DFT results

1. Y<sub>3</sub>AsTe<sub>2</sub> (P-3m1): GGA-PBEsol elastic constant C33 98.11 GPa, elastic constant C44 60.04 GPa, Poisson's ratio (Hill average) 0.274, longitudinal speed of sound in a polycrystal 4.451 km/s, transverse speed of sound in a polycrystal 2.483 km/s, elastic Debye temperature 275.6 K
2. Cu2CdSnTe4 (I-42m), +2.25% uniaxial strain along [100]: GGA-PBEsol energy relative to the unstrained cell 1.516 meV/atom, uniaxial stress, positive in tension 0.773 GPa
3. MgGeZn2O4 (Pmm2): HSE formation energy -1.61 eV/atom
4. Cd<sub>4</sub>SSe<sub>2</sub>Te (I-42m): WC volume 29.1 Å³/atom
5. TiRu<sub>2</sub> (Cmcm): MACE-MPA-0 (machine-learned potential) formation energy -0.29 eV/atom
6. Heusler FeCo<sub>2</sub>In (Fm-3m): SevenNet-l3i5 (machine-learned potential) lowest optical phonon at the zone centre (negative if imaginary) 127.8 cm⁻¹
7. Ga<sub>4</sub>C<sub>3</sub> (R-3m), (0001) plane strained biaxially by +1.6%: r²SCAN (remark: without LO-TO splitting) highest zone-center phonon 689 cm-1
8. Co2HfSi2 (I4/mmm), -1.5% biaxial strain in the (100) plane: BLYP volume 13.7 Å³/atom